Calculated properties

zinc scandium selenide (ZnSc$_2$Se$_4$) in Fd-3m, cubic
functional: r²SCAN
energy of formation: -1.64 eV per atom